Calculated properties

Crystal & Space group & Case & Theory & Substitution energy [eV] \\
\hline
H2CoO2 & C2/m & Ag substituting for Co, 1 in 6 & rVV10 & 1.20 \\
rock salt titanium(III) nitride & No. 225 & O substitutional on N, 1/16 substitution & MACE-MPA-0 (machine-learned potential) & -1.69 \\